First-principles data

Formula, Symmetry, System, Functional, Remark, Result
InGaZnO4, R3m, "Hg substituting for Ga, 1 in 4", PBE, doubtful, net spin magnetisation per cell 0.913 Bohr magnetons
α-MgSO4, -, "Cu on the Mg site, x_Cu = 16.7%", PBE+D3, -, net spin magnetisation per cell 1 Bohr magnetons; maximum atom-resolved spin moment 0.794 Bohr magnetons
In2AlAs2Sb, Imm2, "neutral Sb vacancy, 30-atom cell", LDA, doubtful, net spin magnetisation per cell 0.000 Bohr magnetons; maximum atom-resolved spin moment 0.000 Bohr magnetons
4H-Ge, -, "substitutional In atom (site 2 of 2), x_In = 12.5%", PW91, doubtful, net spin magnetisation per cell 0.133 Bohr magnetons; maximum atom-resolved spin moment 0.045 Bohr magnetons